DFT results

At the LDA level, a sheet of PtNiO4 (space group C2/m) (2 layers) shows an electron affinity (EA) of 7.1 eV.